Relaxed structures from a DFT study of these cases:
- an O vacancy with added 2 H near the interface of amorphous HfO2 on amorphous SiO2
- an O vacancy near the interface of amorphous HfO2 on amorphous SiO2

They can include metastable forms and reference structures, such as a clean host or a free molecule. Learned potentials proposed many of the starting structures, and made any amorphous part.

A periodic cell (H2Hf40O149Si35, charge +4), relaxed in r2SCAN:
226
Lattice="11 0 0 0 11 0 0 0 24.3671" pbc="T T T"
Hf 8.077 7.352 0.08
Si 8.076 2.286 0.243
O 6.971 3.504 0.179
Hf 3.288 10.642 0.23
O 0.906 8.498 0.542
O 1.246 3.285 0.56
Hf 4.325 7.501 0.859
O 7.315 1.063 1.09
O 9.34 2.847 1.142
Hf 10.611 4.61 1.095
Hf 10.812 10.13 1.232
O 8.787 5.793 1.344
O 6.223 8.025 1.322
O 1.584 0.174 1.395
O 8.968 8.797 1.445
Hf 7.068 9.907 1.504
O 3.98 0.832 1.845
O 3.464 9.215 1.831
Hf 2.331 2.055 1.938
O 9.755 0.298 2.43
O 0.592 5.787 2.392
O 3.392 6.633 2.424
O 4.084 3.308 2.567
Hf 5.635 1.884 2.704
O 0.388 2.079 2.946
O 7.316 3.003 2.931
O 5.717 10.743 2.927
Hf 7.84 4.985 2.964
O 0.22 8.941 2.969
Hf 9.171 1.988 3.212
Hf 1.613 7.485 3.218
O 9.695 4.186 3.318
O 1.199 3.253 3.392
O 5.938 5.583 3.408
O 7.634 9.38 3.419
Hf 9.344 8.362 3.548
Hf 3.583 10.389 3.496
Hf 4.033 5.092 3.652
O 2.517 1.048 3.933
O 8.232 6.706 4.072
O 2.744 8.669 4.445
O 8.114 0.731 4.465
Hf 0.225 4.977 4.465
O 2.161 5.84 4.552
O 10.861 7.035 4.595
O 5.481 1.638 4.654
Hf 6.545 10.316 4.881
Hf 1.175 1.909 5.184
O 10.023 2.372 5.193
O 4.527 10.277 5.238
O 3.894 3.85 5.288
O 7.456 4.464 5.29
Hf 6.579 6.403 5.392
O 6.07 8.337 5.359
O 4.519 6.293 5.508
O 9.37 9.04 5.489
O 1.287 3.854 5.84
O 0.343 0.149 5.874
Hf 9.248 0.249 6.122
O 10.06 5.214 6.171
Hf 4.089 8.434 6.158
Hf 4.55 2.22 6.331
Hf 8.773 3.636 6.459
Hf 9.897 7.279 6.457
Hf 2.805 5.154 6.564
O 2.511 1.663 6.717
O 7.331 10.62 6.727
O 7.919 6.744 6.953
O 8.487 1.792 7.179
O 0.575 7.996 7.228
O 2.826 9.82 7.344
O 3.151 7.02 7.435
O 4.973 0.612 7.542
O 6.069 2.923 7.514
Hf 0.854 10.01 7.489
O 3.519 3.71 7.923
O 5.097 8.738 7.931
O 9.834 10.427 7.934
O 1.287 5.406 8.008
O 10.987 2.885 8.106
Hf 6.862 0.951 8.252
H 10.266 2.267 8.307
O 5.685 5.772 8.29
O 8.738 4.197 8.469
Hf 2.001 2.231 8.594
O 0.99 0.496 8.915
Hf 7.701 6.081 8.892
O 9.75 6.584 8.974
Hf 1.806 7.289 8.958
Hf 4.115 10.369 8.963
Hf 5.195 3.947 9.182
Hf 10.766 4.736 9.176
Hf 4.869 7.397 9.408
O 3.489 1.366 9.524
O 8.559 1.23 9.624
O 3.197 8.62 9.648
O 0.512 8.896 9.585
O 6.183 10.473 9.589
O 6.962 7.651 9.783
Hf 10.159 10.932 9.934
O 6.115 2.245 9.998
H 1.456 3.679 10.005
O 3.38 6.081 10.029
O 6.901 4.686 10.225
Hf 8.054 3.035 10.447
O 0.832 6.093 10.498
O 9.109 9.324 10.675
O 9.924 3.816 10.821
Hf 10.372 7.678 10.832
O 3.991 3.727 10.867
Hf 7.093 9.364 11.028
O 10.687 1.18 11.337
O 5.143 8.377 11.276
O 3.989 10.673 11.27
Hf 4.269 1.746 11.471
Hf 2.512 4.994 11.538
O 8.94 6.635 11.805
O 7.467 10.968 12.086
Si 4.221 9.366 12.207
O 2.567 2.084 12.393
O 8.24 2.431 12.418
O 0.381 7.914 12.461
Hf 10.373 2.67 12.562
O 5.693 1.794 12.823
Si 7.189 1.24 13.014
O 0.861 4.24 12.983
O 3.411 5.848 13.029
O 7.275 8.211 12.951
O 2.99 8.702 12.999
Si 8.412 7.05 13.264
O 5.299 9.799 13.374
Si 1.972 1.52 13.812
O 0.39 1.766 13.942
O 2.26 10.95 13.87
Si 0.098 7.702 14.035
O 7.766 5.832 14.098
Si 6.189 8.684 14.146
O 9.488 7.816 14.203
O 9.681 4.11 14.267
O 5.349 7.329 14.341
Si 2.381 9.433 14.344
Si 4.312 6.053 14.375
O 7.603 0.931 14.529
Si 0.29 4.659 14.499
O 5.08 4.637 14.589
O 0.491 6.237 14.586
O 0.966 8.81 14.803
O 2.805 2.299 14.933
Si 8.393 4.758 15.144
O 7.103 9.396 15.267
O 3.411 9.319 15.577
O 7.219 3.804 15.716
O 3.461 6.322 15.733
Si 7.709 10.867 15.743
O 0.716 3.984 15.879
Si 5.596 3.935 15.972
O 4.947 2.489 16.309
O 9.23 10.937 16.296
Si 3.387 2.056 16.421
O 9.169 5.439 16.367
O 3.056 0.549 16.863
O 0.292 1.519 16.888
O 6.788 0.322 16.972
Si 3.35 9.986 17.06
Si 0.9 3.015 17.181
O 5.097 4.889 17.198
Si 4.204 6.258 17.189
O 2.5 2.973 17.425
O 5.298 7.436 17.393
Si 10.019 0.706 17.5
O 4.738 9.926 17.807
Si 8.926 5.75 17.942
O 2.353 9.114 17.981
O 7.617 6.621 18.082
Si 6.177 10.454 18.176
O 9.147 1.84 18.302
O 3.1 6.518 18.34
O 0.143 3.549 18.512
O 10.198 6.575 18.463
Si 6.452 7.595 18.523
O 7.03 9.112 18.509
O 10.398 10.599 18.62
O 8.682 4.388 18.768
Si 2.586 7.905 19.044
Si 9.671 3.163 19.099
O 6.063 0.387 19.466
O 1.197 7.62 19.753
Si 10.659 7.234 19.851
O 5.927 7.158 20.001
Si 9.9 10.189 20.104
O 3.626 8.363 20.223
O 9.829 8.58 20.224
O 8.463 10.812 20.489
Si 7.051 0.553 20.704
O 9.674 2.944 20.724
O 7.212 2.133 20.936
O 10.451 6.136 21.047
Si 4.74 7.519 21.039
O 10.966 10.813 21.168
Si 8.399 2.878 21.718
O 4.007 6.204 21.651
O 6.321 10.932 22.006
O 7.863 4.329 22.205
O 5.423 8.419 22.245
O 1.077 7.432 22.537
Si 0.419 0.26 22.625
O 0.963 1.802 22.636
Si 10.707 6.509 22.592
O 2.611 4.029 22.708
O 5.214 4.156 22.735
Si 3.88 5.08 22.817
Si 6.121 9.689 22.965
O 1.727 10.216 23.021
O 8.639 2.024 23.112
O 9.485 7.39 23.156
Si 6.672 4.542 23.289
Si 1.956 2.772 23.483
Si 1.652 8.558 23.492
O 10.85 5.28 23.654
O 6.715 6.066 23.8
O 3.249 8.55 23.797
O 7.469 9.268 23.779
O 10.401 10.914 23.816
O 3.033 1.745 24.179
O 3.852 5.859 24.237
O 5.269 10.243 24.28

A periodic cell (H2Hf40O149Si35), relaxed in r2SCAN:
226
Lattice="11 0 0 0 11 0 0 0 24.3671" pbc="T T T"
O 6.974 3.635 0.126
Si 7.949 2.327 0.237
Hf 8.025 7.289 0.199
Hf 3.32 10.743 0.204
O 1.226 3.227 0.555
O 0.873 8.731 0.683
Hf 4.332 7.578 0.865
O 6.981 1.214 0.962
O 9.288 2.728 1.097
Hf 10.582 4.536 1.142
O 6.241 7.984 1.222
O 1.669 0.331 1.254
O 9.034 8.657 1.399
O 8.716 5.771 1.534
Hf 7.244 10.035 1.478
Hf 10.854 10.46 1.494
O 4.05 0.864 1.827
O 3.476 9.273 1.831
O 8.962 0.089 2.003
Hf 2.367 2.138 2.033
O 0.686 5.769 2.226
O 3.482 6.684 2.448
O 4.161 3.369 2.496
Hf 5.671 1.92 2.692
O 0.063 1.12 3.031
O 7.37 2.983 3.011
O 0.195 9.129 3.042
O 5.861 10.758 2.953
Hf 9.198 1.806 3.168
O 9.826 4.03 3.231
Hf 1.616 7.595 3.152
Hf 7.945 4.927 3.313
O 7.507 9.052 3.281
O 1.433 3.31 3.359
Hf 9.331 8.264 3.391
Hf 3.769 10.408 3.48
Hf 4.061 5.095 3.689
O 6.028 5.447 3.728
O 2.563 0.951 3.853
Hf 0.417 4.889 4.271
O 10.928 7.029 4.288
O 8.171 0.539 4.418
O 8.393 6.646 4.365
O 2.785 8.696 4.386
O 2.202 5.902 4.518
O 5.34 1.669 4.609
Hf 6.711 9.988 4.869
Hf 1.11 1.797 4.975
O 10.025 2.218 5.202
O 4.714 10.092 5.204
O 3.829 3.849 5.256
O 9.233 9.107 5.292
O 7.787 4.389 5.538
O 6.175 8.07 5.469
O 4.487 6.211 5.643
O 1.262 3.743 5.782
Hf 6.577 6.141 5.827
O 0.349 0.063 5.966
O 10.286 5.234 6.003
Hf 9.27 0.225 6.099
Hf 9.857 7.223 6.11
Hf 4.092 8.293 6.089
Hf 4.458 2.224 6.3
Hf 2.647 5.109 6.548
O 2.477 1.579 6.558
Hf 9.284 3.545 6.686
O 7.344 10.556 6.723
O 8.412 1.786 7.116
O 8.182 6.753 7.111
O 0.304 8.047 7.056
O 2.808 7.089 7.179
O 2.783 9.79 7.401
O 4.905 0.538 7.455
O 5.941 2.896 7.538
Hf 0.815 9.866 7.573
O 3.457 3.661 7.836
O 5.091 8.658 7.833
O 6.021 5.808 7.969
O 9.791 10.467 8.02
Hf 6.773 0.961 8.094
O 0.02 2.928 8.07
O 1.31 5.319 8.166
Hf 1.876 2.179 8.384
O 8.824 4.077 8.675
Hf 4.051 10.37 8.906
Hf 7.966 6.014 8.971
O 0.94 0.446 9.051
Hf 5.105 4.143 9.099
Hf 2.094 7.019 9.062
O 3.413 1.334 9.45
O 9.926 6.391 9.425
Hf 5.176 7.486 9.395
O 3.913 5.946 9.503
O 0.8 8.605 9.508
O 6.147 10.415 9.521
O 8.198 1.113 9.601
Hf 10.957 4.414 9.602
O 3.437 8.506 9.73
Hf 10.027 0.322 9.79
O 7.242 7.693 9.798
O 6.004 2.334 10.035
H 1.65 3.471 9.951
O 6.815 4.758 10.175
Hf 7.966 3.015 10.426
O 10.129 2.239 10.642
O 1.242 5.929 10.678
O 9.385 9.548 10.706
O 3.979 3.784 10.827
Hf 10.523 7.784 10.791
Hf 7.253 9.486 10.906
O 9.337 4.509 11.247
O 4.005 10.723 11.215
Hf 4.352 1.825 11.277
O 5.371 8.482 11.313
H 9.082 5.428 11.583
Hf 2.286 4.535 11.789
O 8.975 6.851 11.93
Si 4.306 9.43 12.124
O 7.446 10.996 12.13
O 2.652 2.347 12.385
O 8.14 2.497 12.443
Hf 10.386 3.103 12.497
O 0.435 7.748 12.527
O 5.621 1.781 12.816
O 3.027 8.75 12.864
Si 7.14 1.3 13.021
O 7.301 8.386 13.025
O 3.263 5.834 13.055
O 0.315 1.576 13.343
Si 8.426 7.259 13.369
O 5.222 9.898 13.42
O 0.916 4.258 13.467
Si 1.899 1.563 13.613
O 2.391 0.041 13.729
Si 0.123 7.76 14.092
Si 6.12 8.768 14.133
O 7.762 6.008 14.164
Si 2.435 9.506 14.186
Si 4.228 6.117 14.299
O 5.287 7.389 14.26
O 9.526 7.995 14.298
O 9.645 4.248 14.406
O 5.054 4.723 14.528
O 7.516 0.97 14.565
O 1.001 8.963 14.697
Si 0.216 4.789 14.832
O 0.416 6.372 14.893
O 2.409 2.306 14.956
Si 8.305 4.884 15.193
O 6.985 9.44 15.337
O 3.399 9.323 15.473
O 7.145 3.871 15.694
O 3.475 6.376 15.738
Si 7.631 10.905 15.763
Si 5.506 3.949 15.871
O 4.804 2.493 16.057
O 0.521 4.087 16.228
Si 3.263 2.041 16.302
O 9.164 10.929 16.322
O 9.018 5.573 16.451
O 3.058 0.524 16.778
O 0.246 1.491 16.907
O 6.76 0.366 17.04
Si 3.336 9.957 16.956
O 4.992 4.799 17.168
Si 4.231 6.247 17.172
Si 0.877 2.948 17.331
O 2.489 2.912 17.437
O 5.445 7.301 17.378
Si 9.971 0.673 17.526
O 4.742 9.829 17.667
O 2.343 9.12 17.922
Si 8.973 5.753 18.056
Si 6.123 10.412 18.165
O 9.113 1.812 18.328
O 3.156 6.578 18.336
O 7.719 6.622 18.439
O 10.302 6.524 18.514
O 7.004 9.093 18.505
Si 6.469 7.566 18.608
O 10.382 10.589 18.657
O 0.224 3.337 18.756
O 8.784 4.335 18.779
Si 2.607 7.955 19.036
Si 9.681 3.072 19.195
O 5.912 0.275 19.49
O 1.237 7.659 19.775
Si 10.71 7.23 19.911
O 5.845 7.171 20.043
Si 9.853 10.181 20.146
O 3.631 8.453 20.203
O 9.846 8.568 20.229
O 8.364 10.744 20.406
Si 6.961 0.488 20.686
O 7.138 2.075 20.833
O 9.603 2.85 20.794
O 10.514 6.147 21.102
Si 4.675 7.567 21.089
O 10.822 10.855 21.251
O 3.891 6.263 21.645
Si 8.267 2.822 21.709
O 6.288 10.905 22.016
O 7.741 4.298 22.075
O 5.386 8.436 22.272
O 0.961 1.829 22.608
Si 0.377 0.3 22.7
O 2.539 4.091 22.721
O 5.14 4.207 22.683
Si 10.625 6.527 22.682
O 0.963 7.498 22.708
Si 3.811 5.134 22.834
Si 6.135 9.672 23.018
O 1.682 10.254 22.987
O 8.459 1.983 23.089
O 9.342 7.353 23.131
Si 6.613 4.595 23.218
Si 1.965 2.772 23.485
Si 1.568 8.663 23.614
O 10.736 5.259 23.689
O 6.689 6.119 23.655
O 3.179 8.604 23.819
O 7.508 9.287 23.777
O 10.425 0.014 23.939
O 3.136 1.793 24.048
O 3.833 5.92 24.233
O 5.274 10.219 24.294

A periodic cell (H2Hf40O149Si35, charge +1, net moment 1 μB), relaxed in r2SCAN:
226
Lattice="11 0 0 0 11 0 0 0 24.3671" pbc="T T T"
O 7.037 3.664 0.126
Hf 7.993 7.374 0.105
Si 8.005 2.337 0.181
Hf 3.245 10.707 0.272
O 0.738 8.611 0.502
O 1.145 3.286 0.616
O 7.026 1.202 0.902
Hf 4.295 7.56 0.962
O 9.326 2.777 1.054
Hf 10.562 4.678 1.135
O 8.683 5.761 1.274
O 6.213 8.05 1.276
Hf 10.762 10.211 1.303
O 1.52 0.193 1.382
O 8.992 8.659 1.479
Hf 7.306 10.085 1.533
O 3.905 0.833 1.901
O 3.429 9.25 1.885
O 9.088 0.166 2.01
Hf 2.179 2.089 2.097
O 4.145 3.281 2.441
O 0.552 5.905 2.389
O 3.326 6.677 2.514
Hf 5.646 1.889 2.595
O 7.363 2.93 2.889
Hf 7.748 4.916 2.92
O 5.807 10.778 2.873
O 0.178 9.033 3.04
O 0.259 1.628 3.073
Hf 9.306 1.943 3.121
O 9.726 4.216 3.132
O 5.804 5.453 3.391
Hf 1.582 7.539 3.352
O 1.73 3.627 3.462
O 7.664 9.356 3.452
Hf 3.627 10.432 3.528
Hf 3.809 4.934 3.58
Hf 9.32 8.27 3.55
O 8.127 6.669 3.949
O 2.585 1.067 3.999
Hf 0.263 4.904 4.441
O 8.353 0.707 4.484
O 2.727 8.768 4.522
O 5.557 1.627 4.603
O 10.806 7.018 4.623
O 2.111 5.965 4.689
Hf 6.598 10.354 4.852
Hf 1.15 2.046 5.064
O 10.12 2.778 5.1
O 7.485 4.468 5.177
O 4.604 10.309 5.248
O 3.969 3.918 5.329
Hf 6.517 6.387 5.297
O 6.109 8.357 5.335
O 9.331 8.965 5.534
O 4.498 6.384 5.576
O 0.296 0.279 5.844
O 1.347 3.892 5.936
Hf 9.227 0.094 6.217
O 10.092 5.24 6.217
Hf 4.15 8.46 6.186
Hf 4.577 2.188 6.253
Hf 8.787 3.677 6.397
Hf 9.931 7.271 6.547
Hf 2.842 5.231 6.592
O 2.537 1.668 6.658
O 7.3 10.675 6.731
O 7.878 6.671 6.903
O 8.673 1.796 7.168
O 0.632 8.084 7.251
O 2.914 9.871 7.316
Hf 0.962 10.115 7.348
O 6.079 2.965 7.458
O 4.987 0.698 7.58
O 3.233 7.077 7.561
O 5.154 8.789 7.944
O 9.935 10.262 7.948
O 3.509 3.744 7.953
O 1.297 5.519 8.006
H 10.271 2.269 8.125
O 0.033 2.879 8.143
Hf 6.924 1.081 8.309
O 5.625 5.774 8.344
O 8.787 4.229 8.437
Hf 2.031 2.261 8.508
O 1.036 0.474 8.846
Hf 7.664 6.065 8.849
O 9.728 6.63 8.926
Hf 1.798 7.364 9.011
Hf 4.16 10.447 8.968
Hf 10.787 4.746 9.119
Hf 5.205 3.907 9.168
Hf 4.838 7.437 9.387
O 3.45 1.407 9.572
O 3.2 8.729 9.648
O 6.191 10.509 9.594
O 8.611 1.012 9.677
O 0.511 8.877 9.74
O 6.946 7.637 9.776
Hf 10.268 10.825 9.936
H 1.51 3.729 9.958
O 6.031 2.205 10.071
O 3.313 6.212 10.141
O 6.923 4.641 10.17
Hf 8.09 2.985 10.252
O 0.784 6.079 10.486
O 9.116 9.285 10.728
O 9.979 3.776 10.752
Hf 10.33 7.611 10.845
O 4.002 3.801 10.885
Hf 7.099 9.383 10.97
O 5.142 8.428 11.284
O 4.023 10.744 11.341
O 10.788 1.107 11.354
Hf 4.3 1.808 11.493
Hf 2.494 5.028 11.553
O 8.879 6.564 11.806
Si 4.222 9.402 12.227
O 7.385 10.887 12.179
O 8.272 2.341 12.344
Hf 10.341 2.643 12.449
O 2.616 2.19 12.489
O 0.362 7.777 12.485
O 5.713 1.825 12.875
O 0.816 4.299 12.94
O 7.218 8.168 12.948
Si 7.203 1.238 13.011
O 2.955 8.729 12.971
O 3.386 5.862 13.104
Si 8.342 7.002 13.247
O 5.238 9.785 13.466
O 1.88 10.91 13.592
Si 1.904 1.502 13.784
O 0.373 1.945 13.968
Si 0.04 7.613 14.045
O 7.696 5.797 14.106
O 9.43 7.75 14.192
Si 6.189 8.687 14.16
Si 2.209 9.486 14.225
O 9.638 4.096 14.277
Si 4.292 6.067 14.436
O 7.639 0.961 14.548
Si 0.252 4.606 14.468
O 5.34 7.342 14.453
O 5.045 4.635 14.648
O 0.433 6.183 14.668
O 0.89 8.751 14.791
O 2.82 1.901 15.035
Si 8.368 4.75 15.147
O 7.167 9.407 15.238
O 3.2 9.617 15.477
Si 7.828 10.854 15.708
O 7.208 3.794 15.752
O 3.457 6.321 15.817
O 0.722 3.946 15.853
Si 5.587 3.898 15.998
O 9.389 10.905 16.181
O 4.97 2.433 16.315
O 9.129 5.471 16.364
Si 3.426 1.967 16.517
O 0.408 1.474 16.884
Si 3.42 10.001 17.02
O 7.074 0.261 17.067
Si 0.944 3.001 17.153
O 3.169 0.571 17.273
O 5.069 4.808 17.252
Si 4.169 6.167 17.278
O 4.973 9.838 17.293
Si 10.104 0.67 17.437
O 2.548 3.026 17.38
O 5.243 7.334 17.583
Si 8.934 5.732 17.95
O 2.563 9.032 17.973
Si 6.239 10.351 18.092
O 9.21 1.819 18.19
O 7.595 6.537 18.175
O 3.044 6.396 18.42
O 0.186 3.507 18.5
O 10.193 6.579 18.473
O 6.995 9.007 18.597
O 10.442 10.586 18.595
O 8.725 4.34 18.727
Si 6.434 7.491 18.661
Si 9.701 3.109 19.052
Si 2.633 7.844 19.074
O 5.929 0.246 19.39
O 1.191 7.689 19.717
Si 10.661 7.261 19.857
Si 9.884 10.216 20.077
O 5.956 7.064 20.153
O 3.679 8.306 20.238
O 9.825 8.608 20.205
O 8.407 10.813 20.323
Si 6.97 0.494 20.594
O 9.62 2.86 20.664
O 7.139 2.082 20.774
O 10.449 6.18 21.055
Si 4.748 7.492 21.153
O 10.879 10.879 21.178
Si 8.298 2.83 21.612
O 3.947 6.222 21.76
O 6.322 10.891 21.932
O 7.758 4.296 22.028
O 5.407 8.438 22.311
O 1.009 7.52 22.532
Si 0.387 0.302 22.642
O 0.925 1.849 22.646
Si 10.643 6.585 22.618
O 2.56 4.073 22.821
O 5.168 4.155 22.752
Si 3.851 5.09 22.934
O 8.499 2.018 23.024
Si 6.094 9.74 23.005
O 1.703 10.263 22.984
O 9.39 7.446 23.123
Si 6.657 4.596 23.19
Si 1.579 8.632 23.514
Si 1.897 2.79 23.565
O 6.714 6.138 23.592
O 10.814 5.362 23.669
O 7.458 9.38 23.828
O 10.387 10.955 23.836
O 3.157 8.555 23.878
O 2.984 1.769 24.209
O 5.165 10.334 24.199
O 3.895 5.868 24.346

A periodic cell (H2Hf40O149Si35), relaxed in r2SCAN:
226
Lattice="11 0 0 0 11 0 0 0 24.3671" pbc="T T T"
O 6.996 3.636 0.105
Si 7.987 2.329 0.18
Hf 8.017 7.353 0.159
Hf 3.238 10.702 0.262
O 0.752 8.593 0.506
O 1.149 3.259 0.591
O 7.037 1.185 0.91
Hf 4.318 7.572 0.937
O 9.311 2.779 1.048
Hf 10.568 4.643 1.14
O 1.52 0.197 1.34
O 8.7 5.715 1.3
O 6.235 8.034 1.301
Hf 10.759 10.193 1.292
O 9.021 8.641 1.503
Hf 7.321 10.062 1.564
O 3.927 0.828 1.876
O 3.404 9.239 1.888
O 9.099 0.149 2.005
Hf 2.194 2.085 2.078
O 4.154 3.29 2.42
O 0.553 5.918 2.361
O 3.37 6.688 2.481
Hf 5.649 1.895 2.619
O 7.375 2.926 2.892
O 5.831 10.777 2.902
O 0.256 1.647 3.022
Hf 7.777 4.908 2.967
O 0.208 9.063 3.03
Hf 9.298 1.92 3.111
O 9.767 4.154 3.185
Hf 1.641 7.597 3.307
O 1.717 3.612 3.432
O 5.851 5.471 3.373
O 7.68 9.298 3.46
Hf 3.676 10.443 3.518
Hf 3.879 4.96 3.565
Hf 9.383 8.276 3.644
O 2.585 1.054 3.958
O 8.21 6.639 3.992
O 8.264 0.66 4.42
Hf 0.321 4.992 4.366
O 2.759 8.776 4.507
O 5.479 1.692 4.606
O 2.196 5.972 4.626
O 10.963 7.076 4.636
Hf 6.655 10.288 4.885
Hf 1.154 2.071 5.003
O 10.001 2.465 5.192
O 7.429 4.432 5.195
O 4.665 10.267 5.215
O 3.906 3.916 5.284
Hf 6.592 6.371 5.364
O 6.171 8.325 5.376
O 0.325 0.248 5.619
O 4.557 6.343 5.586
O 9.388 8.903 5.592
O 1.274 3.909 5.905
O 10.022 5.226 5.964
Hf 9.291 0.355 6.136
Hf 4.192 8.433 6.165
Hf 4.554 2.256 6.292
Hf 8.781 3.704 6.409
O 2.499 1.662 6.632
Hf 2.792 5.255 6.563
Hf 10.062 7.204 6.62
O 7.407 10.666 6.739
O 7.949 6.644 6.935
O 8.52 1.852 7.211
O 2.996 9.871 7.211
Hf 1.074 10.274 7.174
O 0.644 8.318 7.283
O 5.02 0.662 7.5
O 6.105 2.94 7.518
O 3.219 7.073 7.514
O 0.999 5.838 7.69
O 3.581 3.758 7.857
O 5.166 8.789 7.917
O 10.046 10.53 7.856
O 10.973 2.747 8.183
Hf 6.899 1.008 8.27
H 10.191 2.192 8.334
O 8.882 4.322 8.342
O 5.681 5.77 8.38
Hf 2.028 2.321 8.53
O 1.253 0.389 8.817
Hf 7.733 6.052 8.907
O 9.747 6.718 8.943
Hf 1.747 7.448 8.931
Hf 4.105 10.468 8.914
H 1.673 4.1 9.046
Hf 10.89 4.669 9.121
Hf 5.244 3.913 9.194
Hf 4.846 7.45 9.362
O 3.569 1.492 9.499
O 3.179 8.763 9.578
O 6.163 10.502 9.565
O 8.571 1.126 9.682
O 6.926 7.645 9.79
Hf 10.344 10.738 9.842
O 0.485 8.906 9.854
O 6.1 2.206 10.05
O 3.314 6.235 10.029
O 7.009 4.571 10.163
O 0.827 6.112 10.374
Hf 8.076 2.873 10.638
O 9.101 9.298 10.715
O 9.893 3.784 10.816
O 3.988 3.831 10.895
Hf 10.316 7.574 10.857
Hf 7.085 9.391 10.965
O 10.966 1.051 11.118
O 5.091 8.456 11.262
O 3.944 10.76 11.295
Hf 4.174 1.827 11.47
Hf 2.475 5.141 11.51
O 8.777 6.569 11.719
Hf 0.263 2.781 11.953
Si 4.163 9.429 12.193
O 7.269 10.9 12.197
O 2.412 2.048 12.435
O 7.965 2.412 12.505
O 0.384 7.464 12.51
O 5.479 1.716 12.919
O 7.174 8.182 12.919
O 2.849 8.803 12.902
Si 7.013 1.217 13.085
O 0.946 4.455 13.129
O 3.405 5.898 13.119
Si 8.274 6.973 13.183
O 5.151 9.759 13.471
O 0.321 1.997 13.841
Si 1.84 1.523 13.9
O 7.615 5.771 14.026
O 2 10.947 13.995
Si 0.009 7.512 14.069
O 9.393 7.699 14.105
Si 6.132 8.663 14.135
Si 2.208 9.402 14.284
O 5.333 7.307 14.439
O 9.628 4.225 14.489
Si 4.289 6.037 14.452
O 7.405 0.914 14.621
Si 0.227 4.615 14.611
O 5.031 4.601 14.678
O 0.798 8.76 14.705
O 0.387 6.2 14.914
O 2.795 2.206 14.987
Si 8.3 4.851 15.185
O 7.077 9.352 15.257
O 3.219 9.222 15.53
Si 7.683 10.811 15.745
O 7.2 3.817 15.792
O 3.52 6.305 15.875
O 0.72 3.901 15.978
Si 5.585 3.864 16.018
O 9.245 10.868 16.209
O 4.992 2.378 16.294
Si 3.439 1.954 16.441
O 8.781 5.799 16.407
O 3.184 0.446 16.918
O 0.356 1.383 16.863
Si 3.366 9.861 17.002
O 6.885 0.188 17.091
Si 0.951 2.882 17.208
O 5.019 4.697 17.307
Si 4.294 6.157 17.298
Si 10.044 0.595 17.43
O 2.552 2.84 17.47
O 5.565 7.144 17.494
O 4.841 9.641 17.554
Si 8.94 5.747 18.006
O 2.4 9.092 18.04
O 9.178 1.721 18.237
Si 6.165 10.259 18.174
O 8.797 4.239 18.532
O 3.243 6.544 18.465
O 10.309 6.47 18.455
O 0.236 3.329 18.596
O 7.039 8.973 18.624
O 10.399 10.497 18.572
O 7.785 6.516 18.77
Si 6.514 7.449 18.764
Si 9.704 3.03 19.044
Si 2.627 7.906 19.126
O 5.901 0.16 19.477
O 1.226 7.561 19.772
Si 10.683 7.178 19.858
Si 9.877 10.149 20.07
O 5.804 7.12 20.174
O 9.857 8.539 20.192
O 3.592 8.437 20.336
O 8.402 10.74 20.37
Si 6.975 0.443 20.643
O 9.576 2.878 20.661
O 7.131 2.037 20.777
O 10.432 6.124 21.074
O 10.882 10.842 21.15
Si 4.649 7.558 21.205
Si 8.266 2.823 21.614
O 3.85 6.273 21.781
O 7.715 4.287 22.016
O 6.336 10.888 22.007
O 5.388 8.437 22.369
O 0.993 7.491 22.543
Si 0.379 0.273 22.619
O 0.92 1.822 22.623
Si 10.629 6.553 22.629
O 5.141 4.202 22.717
O 2.54 4.068 22.807
Si 3.811 5.111 22.928
O 8.492 2.017 23.023
O 1.694 10.239 22.963
O 9.382 7.416 23.14
Si 6.106 9.721 23.062
Si 6.631 4.602 23.192
Si 1.895 2.767 23.538
Si 1.574 8.614 23.507
O 6.718 6.131 23.631
O 10.806 5.329 23.678
O 10.378 10.924 23.81
O 3.154 8.556 23.863
O 7.479 9.354 23.858
O 3 1.752 24.161
O 3.877 5.872 24.347
O 5.179 10.287 24.269
